Simulation summary

a 3-atom Ti cluster on a free monolayer of MoS2, with one top S in 16 missing, lowest form found, unreacted with the surface | rev-vdW-DF2 (remark: the same calculation in r2SCAN+rVV10 missed its lab check; the flat form isn't level) | energy per atom relative to the bulk metal: 1.15 eV | binding energy per atom against free atoms (positive if bound): 4.23 eV
Rh_6 on Si(111):CH3, one CH3 per outermost Si atom, most favorable adsorption geometry found, cluster unreacted with the surface | GGA-PBEsol (remark: the same calculation in r2SCAN+rVV10 missed its lab check; may include a change of the surface itself; rests on an intact structure that is metastable against reacting with the surface) | energy per atom relative to the bulk metal: 2.60 eV | binding energy per atom against free atoms (positive if bound): 4.07 eV | energy to split into adsorbed clusters of 3 and 3 atoms: 3.97 eV